Q: What does LDA give for a (11-20) slab of MgPbSnSe$_{3}$ (P3m1, no. 156) (6.2 Å film) (remark: doubtful: it includes the strain energy of another functional's geometry)?
A: The surface energy is 0.63 J/m2.

Q: What does SCAN give for a (11-20) slab of Cs$_{2}$SiH$_{6}$ (P-3m1, no. 164) (11.5 Å film) (remark: doubtful: it includes the strain energy of another functional's geometry)?
A: The surface energy is 0.33 J/m2.

Q: What does PBEsol give for a (10-10) slab of Y$_{3}$Rh$_{2}$PdIn$_{3}$ (P-62m, no. 189) (19.4 Å film)?
A: The surface energy is 1.43 J/m2.

Task: estimate the LDA result for a (110) slab of MgAgSn (F-43m, no. 216) (9.1 Å film) (remark: doubtful: it includes the strain energy of another functional's geometry).
Answer: surface energy 0.95 J/m2

Q: What does PET-OMat-S (machine-learned potential) give for a (110) slab of IrPdCuGa (F-43m, no. 216) (8.4 Å film)?
A: The surface energy is 1.54 J/m2.

Q: What does r2SCAN give for the (10-10) surface of Al3As2Sb (P63mc) (7.1 Å film)?
A: The surface energy is 0.62 J/m2.

Q: What does HSE06 give for the (10-10) surface of BeZn2STe2 (P63mc) (3.5 Å film)?
A: The surface energy is 0.19 J/m2.

Q: What does PBEsol give for a (010) slab of Ba$_{2}$ZnAl$_{2}$ (Immm, no. 71) (6.8 Å film)?
A: The surface energy is 0.68 J/m2.

Q: What does PBEsol give for a (100) slab of RbHS (Cmcm, no. 63) (7.3 Å film)?
A: The surface energy is 0.18 J/m2.

Q: What does r2SCAN give for a (110) slab of CaZn (Pm-3m, no. 221) (15.3 Å film)?
A: The surface energy is 0.72 J/m2.

Q: What does MACE-MPA-0 (machine-learned potential) give for a (010) slab of Hf$_{2}$ZrTiN$_{2}$ (Amm2, no. 38) (7.5 Å film)?
A: The surface energy is 2.07 J/m2.

Q: What does vdW-DF-cx give for a (010) slab of pyrite PdSe$_{2}$ (15.0 Å film) (remark: doubtful: it includes the strain energy of another functional's geometry)?
A: The surface energy is 0.53 J/m2.

Task: estimate the PBEsol+D3 result for a (110) slab of RbSb$_{2}$Se$_{4}$ (P-1, no. 2) (10.6 Å film) (remark: doubtful: it includes the strain energy of another functional's geometry).
Answer: surface energy 0.38 J/m2

Q: What does r2SCAN+SOC give for a (010) slab of MgY$_{3}$Ir$_{2}$RhZn$_{2}$ (Amm2, no. 38) (12.3 Å film) (remark: doubtful: it includes the strain energy of another functional's geometry)?
A: The surface energy is 1.52 J/m2.

Task: estimate the PBEsol result for the (001) surface of Ni2SeTe2 (P-1) (19.9 Å film).
Answer: surface energy 0.30 J/m2

Task: estimate the PBEsol result for a (100) slab of In$_{5}$As$_{2}$Sb$_{3}$ (C2/m, no. 12) (11.9 Å film) (remark: doubtful: the cells may differ in a second way, such as a distortion that only some of them made, so their differences needn't come from the stated change).
Answer: surface energy 0.56 J/m2

Q: What does HISS give for the (100) surface of CoMnS3 (P21/m) (11.3 Å film) (remark: doubtful: it includes the strain energy of another functional's geometry)?
A: The surface energy is 0.37 J/m2.

Task: estimate the HSE06 result for the (010) surface of TiWO5 (Cm) (5.7 Å film).
Answer: surface energy 0.68 J/m2

Q: What does LDA give for a (110) slab of CoPt$_{3}$ (P4/mmm, no. 123) (3.8 Å film) (remark: doubtful: it includes the strain energy of another functional's geometry)?
A: The surface energy is 2.88 J/m2.

Task: estimate the HSE06 result for a (11-20) slab of ScInSe$_{2}$ (R-3m, no. 166) (5.8 Å film).
Answer: surface energy 0.62 J/m2

Q: What does PET-MAD-S 1.6 (machine-learned potential) give for the (101) surface of Nb4VIr5 (P4/mmm) (11.2 Å film)?
A: The surface energy is 2.97 J/m2.

Q: What does PBEsol give for a (101) slab of Ti$_{5}$GaSb$_{2}$ (I4/mcm, no. 140) (9.2 Å film)?
A: The surface energy is 1.77 J/m2.

Q: What does MACE-MPA-0 (machine-learned potential) give for a (100) slab of GdPd$_{2}$Si (Pnma, no. 62) (3.7 Å film)?
A: The surface energy is 1.45 J/m2.

Task: estimate the MS2 result for a (100) slab of PbS$_{2}$ (Pnnm, no. 58) (10.8 Å film) (remark: doubtful: it includes the strain energy of another functional's geometry).
Answer: surface energy 0.39 J/m2